Mo1 Te4 Ti1 [P-6m2, no. 187] | rev-vdW-DF2 | average DOS within approximately ±0.4 eV of the Fermi level 0.429 states/eV per atom
NiCu2Li [P4/mmm], Ga substituting for Li, 1 in 8 | r²SCAN+rVV10 | average DOS within approximately ±0.4 eV of the Fermi level 0.403 states/eV per atom